1. orthorhombic Sb₂Te₃ (antimony(III) telluride) (Fdd2, orthorhombic): HSE calculated band gap 0.21 eV; vs expt.: Sb2Te3 (rhombohedral, R-3m): band gap 0.3 eV
2. orthorhombic Mn₂Rh₃Ge (Cmmm, orthorhombic): r²SCAN calculated band gap 0.00 eV
3. orthorhombic V₂Ni (Fmmm, orthorhombic): r²SCAN calculated band gap 0.00 eV
4. cubic Cs₂LiCeBr₆ (Fm3̄m, cubic): HSE calculated band gap 4.80 eV
5. monoclinic NaTiVCl₆ (C2/c, monoclinic): HSE calculated band gap 2.24 eV
6. Sc4Rh2Pd3 (P-3m1): r²SCAN calculated band gap 0.00 eV
7. PrCuS2 (P21/c): HSE (remark: 4f levels left out) calculated band gap 2.05 eV
8. monoclinic C₃H₈O₆P₂Zn (P2₁/c, monoclinic): HSE calculated band gap 7.07 eV
9. Zr2Nb4C3P3 (C2/c): r²SCAN calculated band gap 0.00 eV
10. rhombohedral ordered K₀.₇₅Na₀.₂₅TlBr₂ (R3̄m, rhombohedral): HSE calculated band gap 3.96 eV
11. monoclinic C₁₅H₁₈NOP (P2₁, monoclinic): HSE calculated band gap 4.06 eV
12. Fr2KZnF6 (Fm-3m): r²SCAN calculated band gap 0.00 eV